Calculated properties

aqueous ligand substitution [Au(H₂O)₄]³⁺ + C₂H₈N₂ → [Au(C₂H₈N₂)(H₂O)₂]³⁺ + 2 H₂O, ligand, in any protonation state: ethylenediamine
functional: ωB97M-V/C-PCM//B3LYP-D4 with no outer waters
remark: the same calculation in ωB97M-V/SMD missed its lab check
log10 of the stability constant at 25 °C: 59.0